First-principles data

Q: What does r2SCAN+rVV10 shifted to the HSE06 gap give for C11H14N2OS (P-1)?
A: The long-wavelength limit of the optical refractive index n<sub>∞</sub> is 1.78, the electronic dielectric constant is 3.16, the real refractive index (589 nm) is 1.82, the zero-frequency electronic birefringence Δn(0) is 0.135, the Δn(589 nm) is 0.148 and the V-number is 24.